Simulation summary

Within HSE06 on r2SCAN+rVV10 geometries, antipolar orthorhombic (Pbca) Hf0.5Zr0.5O2 (clamped to the polar phase's (011) plane at -3% biaxial strain, in its own lowest orientation, one quasi-random Hf16Zr16O64 cell) (remark: not checked against measurements) is found to have a highest filled level relative to the polar Pca21 film's (aligned at the anions) of -0.14 eV and a lowest empty level relative to the polar Pca21 film's (aligned at the anions) of -0.10 eV.

Within DFT (LDA), polar orthorhombic (Pca21) Hf0.5Zr0.5O2 with Ba on 6.25% of the cation sites and W on 6.25% of the cation sites (stress-free, one quasi-random Hf14Zr14Ba2W2O64 cell, single domain, axis 1 the long one and 3 along the polarization as counted from fluorite) (remark: not checked against measurements; uncertain, as one strain is very soft) is found to have a piezoelectric constant d33 of -4.7 pm/V, a piezoelectric constant d31 of -3.2 pm/V, a piezoelectric constant d32 of -0.7 pm/V, a piezoelectric constant d15 of -2.3 pm/V and a piezoelectric constant d24 of 11.5 pm/V.

the transition state of the gas-phase protolysis Sn(CH3)Cl3 + HCl → SnCl4 + CH4 (singlet path) was studied in ωB97X-D3(BJ), where its H-C distance (forming bond) equals 1.37 Å and its H-C Mayer bond order (forming bond) equals 0.39.

Within r2SCAN-D4/SMD//B3LYP-D4, the aqueous-phase oxidation of SiH(OH)-Si at its Si-Si bond (edge site, H-passivated Si10 cluster, (100) model) by H<sub>2</sub>O<sub>2</sub> with HCl (stepwise oxidation mechanism, with 3 additional explicit waters, etchant as a preformed complex at 1 M) (remark: this method missed its lab check; in ωB97M-V/SMD it lies below a neighboring minimum, so is no barrier from that side) is found to have a Gibbs energy of the first transition state relative to the separated reactants (Si-O forms and H transfer, 25 °C) of 47.4 kJ/mol.

Within r2SCAN-D4/SMD//B3LYP-D4 with no outer waters, the aqueous conversion of [CaBr(H2O)6]⁺ (capped octahedral, singlet) to [CaBr(H2O)5]⁺ (octahedral, singlet) (H₂O(l) used to balance the equation) (remark: not checked against measurements) is found to have a standard Gibbs energy change at 25 °C of 1.3 kJ/mol.

C on O's site next to La on Al's site in α-Al2O3 (R-3c) (charge +1, spin 1/2, about C1 symmetry, nucleus: Al with 6 O at 1.83 to 2.03 Å, 2.53 Å from the atom with the most spin) was studied in hybrid DFT (HSE06) (remark: this charge is never the stable one; the isotropic part lacks core polarization), where its isotropic ²⁷Al hyperfine coupling a equals 17.2 MHz and its axial ²⁷Al hyperfine coupling b (A∥ = a + 2b) equals 1.41 MHz.

the reaction SiH3CH3* → CH3* + SiH3* on Si-terminated Mo3Si(110) precovered with 7.4 CH3 per nm² (cell cross-section 1.35 nm^2) was studied in harmonic transition-state theory on RPBE//rev-vdW-DF2 (remark: the layer rearranges into a higher form than its reference, and a lower one may exist; the layer has a lower arrangement that the search missed; the reactant is unbound in this method, so this means little), where its log10 of the forward rate constant in s⁻¹ (200 °C) equals 1.2, its log10 of the forward rate constant in s⁻¹ (300 °C) equals 3.2 and its log10 of the forward rate constant in s⁻¹ (400 °C) equals 4.6.

Within DFT (r2SCAN), an O atom (neighbours Ga at 1.83 Å (which has 4 O), Zn at 1.98 Å (5 O), Zn at 2.02 Å (4 O), In at 2.24 Å (6 O); 2.24 Å from the defect) at an O vacancy (charge +2; the missing O was bonded to 2 Ga and 2 Zn; nearest metals Ga at 2.1 Å, Zn at 2.2 Å, Zn at 2.3 Å, Ga at 2.4 Å and In at 3.4 Å) in amorphous InGaZnO4 (cooled at 3 K/ps) (remark: not checked against measurements; a learned potential made the glass; without the cell's charged background, about 0.2 eV higher per unit of positive charge; with the core hole its sign may differ) is found to have an initial-state O 1s binding-energy shift (relative to its element's mean in the defect-free film) of 0.03 eV and an initial-state O 1s binding-energy shift (relative to the same atom without the defect) of 0.94 eV.

the cleavage of the Al–N bond by HF in water for the AlCl2(H2O)-NHAl(OH)2(H2O) cluster model of AlN (microsolvated by 3 extra waters, 1 mol/L etchant, metal binds the entering ligand first) was studied in PBE0-D3(BJ)/SMD//B3LYP-D4 (remark: this method missed its lab check; the change with temperature is unreliable; the metal has fewer neighbors than in many solids, so may react far more easily than its film; the metal may hold too few waters; ωB97M-V's barriers on metals are below measured ones; forms with a further bridge, which can be much lower, were left out), where its log10 of the Eyring rate per bond in s⁻¹ (80 °C, 1 mol/L of etchant) equals 5.6.

A W substitutional on Hf paired with an Y substitutional on Hf in monoclinic HfO<sub>2</sub> (most stable geometry for each charge state) was studied in DFT (r2SCAN) (remark: not checked against measurements), where its transition level above valence band (0/-1) equals 3.03 eV, its pressure coefficient of the transition level's height above the valence band (0/-1) equals 18 meV/GPa and its pressure coefficient of the transition level's depth below the conduction band (0/-1) equals -13 meV/GPa.

Within r2SCAN on HSE06 geometries, antisite Si on the C sublattice paired with a Ti substitutional on Si in 4H-SiC (#186) (4H polytype, q = +1, S = 1/2, C(k)–Si(k) pair, ≈C_3v) is found to have a net spin on all the C atoms of 0.33 electrons, a net spin on all the Si atoms of 0.48 electrons and a net spin on all the Ti atoms of 0.19 electrons.

Fe on Ga's site next to interstitial N in wurtzite GaN (P63mc) (net spin 3 μB at charge +1 and 4 μB at charge 0, in a metastable form at charge +1) was studied in HISS (remark: may be a broken-symmetry spin state; the carrier changes its orbital on the way; from an extrapolated curve; such barriers missed their lab check, and real ones can be far lower), where its classical capture barrier from the configuration-coordinate curves (electron capture at charge +1) equals 0.51 eV.